First-principles data

When the (001) face of marcasite lithium superoxide (6.6 Å thick layer) is calculated with DFT (PBEsol) (remark: doubtful: it includes the strain energy of another functional's geometry), the surface formation energy is 0.45 J/m².
When the (110) surface of CsCl-type LiAg (space group Pm-3m) (11.2 Å film) is calculated with DFT-LDA (remark: doubtful: it includes the strain energy of another functional's geometry), the surface formation energy is 0.79 J/m².
When the (11$\bar{2}$0) face of GeSnSSe (space group R3m) (6.0 Å thick layer) is calculated with DFT-LDA (remark: doubtful: it includes the strain energy of another functional's geometry), the surface formation energy is 0.60 J/m².
We ran DFT (PBE) on the (110) face of chalcopyrite copper indium sulfide (5.9 Å thick layer) and found that its surface formation energy is 0.39 J/m².
We ran PET-OMAD-S+D3(BJ) (machine-learned potential) on the (001) face of sodium thioantimonate (space group I$\bar{4}$3m) (7.1 Å thick layer) and found that its surface formation energy is 0.49 J/m².
When the (11-20) surface of Al4PAs2Sb (space group R3m) (4.1 Å film) is calculated with DFT (PBEsol), the surface formation energy is 0.61 J/m².
We ran DFT (PBE) on the (0001) surface of trigonal Te (space group P3121) (7.9 Å film) and found that its surface formation energy is 0.57 J/m².
We ran DFT-LDA on the (110) face of NaPtInPb (space group F$\bar{4}$3m) (4.9 Å thick layer) (remark: doubtful: it includes the strain energy of another functional's geometry) and found that its surface formation energy is 0.41 J/m².